Calculated properties

anatase TiO2, biaxially strained by +2.4% in the (001) plane by GW (G₀W₀@PBE) → computed energy gap 3.27 eV [observed: unstrained TiO2 (anatase, I41/amd): band gap 3.2 eV (bulk value)]